Mg₆In₂Ga intermetallic (Immm, no. 71) was studied in MS-PBEl (remark: doubtful: it includes the strain energy of another functional's geometry), where its energy of mixing ΔE_mix (reference states: Mg₈Ga and In₈Ga, both in space group I4/mmm) equals -97.62 meV atom⁻¹.

Mg4In4Ga (Cm) was studied in r²SCAN (remark: doubtful: the cell and its end members may not have kept one structure), where its energy of mixing ΔE_mix (reference states: Mg₈Ga and In₈Ga, both in space group I4/mmm) equals -78.02 meV atom⁻¹.